DFT results

Within N12, a neutral Sb-on-As antisite in GaAl3AsSb3 (P3m1) (32-atom cell, from the pure elements) is found to have a defect formation energy of 0.28 eV.